Simulation summary

Crystal; Space group; Functional; Result
orthorhombic RbCe2O4; Cmcm; r2SCAN+U; "magnetization 0.095 T; spin polarisation P(E_F) 100 %"
Ba4Sr5; P63/mcm; r2SCAN meta-GGA; "magnetization 0.003 T; spin polarisation P(E_F) 12 %"
Ba2HfRuO6; Fm-3m; r2SCAN meta-GGA; "magnetization 0.17 T; spin polarisation P(E_F) -100 %"
monoclinic Na3Fe2Br8; C2/m; r2SCAN+U+rVV10; "magnetization 0.28 T; spin polarisation P(E_F) -100 %"
CsAgV2Cl8; P-3; r2SCAN+U+rVV10; magnetization 0.14 T
monoclinic LiTl3U2Se6; C2/m; r2SCAN+rVV10; "magnetization 0.14 T; spin polarisation P(E_F) 100 %"
tetragonal YVGe; P4/nmm; r2SCAN meta-GGA; "magnetization 0.13 T; spin polarisation P(E_F) 39 %"
rhombohedral Nb3V3Pt2; R32; r2SCAN meta-GGA; "magnetization 0.071 T; spin polarisation P(E_F) 28 %"
KHg2F7; Cmmm; r2SCAN meta-GGA; "magnetization 0.084 T; spin polarisation P(E_F) -18 %"
Fe3Rh3Pd2; Immm; r2SCAN meta-GGA; "magnetization 1.48 T; spin polarisation P(E_F) -57 %"
cubic Y4MgAu; F-43m; r2SCAN meta-GGA; "magnetization 0.025 T; spin polarisation P(E_F) 1 %"
monoclinic Sr2ZnRuO6; C2/m; r2SCAN meta-GGA; "magnetization 0.19 T; spin polarisation P(E_F) 100 %"
cubic MnCoRhSi; F-43m; r2SCAN meta-GGA; "magnetization 1.20 T; spin polarisation P(E_F) 96 %"
Rb2CuMnBr6; I4/mmm; r2SCAN+U+rVV10; "magnetization 0.16 T; spin polarisation P(E_F) 100 %"
rhombohedral RbTlV2Cl8; R-3; r2SCAN+U+rVV10; magnetization 0.13 T
NaCrHf2F11; P-1; r2SCAN+U; magnetization 0.22 T